First-principles data

N_O in amorphous In-Ga-Zn-O (In:Ga:Zn = 4:1:1) (in place of an O atom that was bonded to four In atoms at 2.12, 2.15, 2.17 and 2.20 Å) was studied in r2SCAN (remark: a learned potential made the glass; not checked against measurements, and a related check on crystals missed; a single hole may be bound too weakly; one site in one model), where its effective electron–electron correlation energy U equals -0.25 eV.
Within HSE06 (relaxed in HSE06), a +2 charged peroxide defect (self-trapped holes) in amorphous InGaZnO$_4$ (on atoms within a few Å of an O site at the top of the valence band, originally bonded to Zn at 1.95 Å, Ga at 1.95 Å, Zn at 2.00 Å, In at 2.17 Å) (remark: a learned potential made the glass; not checked against measurements, and a related check on crystals missed; one site in one model) is found to have an effective electron–electron correlation energy U of -0.60 eV.
interstitial H near the interface of SiO2 on 4H-SiC(1-100) (0.9 Å into the amorphous SiO2 from interface 1, bonded to 1 O at charge +1, bonded to 1 O at charge -1) was studied in r2SCAN (remark: one site in one model; the H stays a proton, with its electrons on the stack's own atoms; the same calculation in HSE06 missed its lab check), where its U_eff (q = 0) equals 0.19 eV.
interstitial H near the SiO$_2$/Si$_{0.75}$Ge$_{0.25}$(001) interface, with Si$_{0.75}$Ge$_{0.25}$ strained to match Si (host a-SiO$_2$, depth from interface 1: 5.4 Å, bonded neighbors: 1 O at q = +1, 1 Si at q = -1) was studied in TASK (remark: one site in one model; its depth differs with its charge; the same calculation in HSE06 missed its lab check), where its U_eff (q = 0) equals -0.18 eV.